First-principles data

Crystal, Case, Method, Al-P distance (bond to the leaving group) [Å]
intermediate formed when Br2 oxidizes the Al-P bond of the AlP model cluster Al(OH)2(H2O)-PH2 in water, "3 further explicit waters, etchant at 1 mol/L, multistep oxidation; at this point: with the bond whole and no new group other than water on the metal after the oxidant has split", B3LYP-D4/C-PCM, 2.569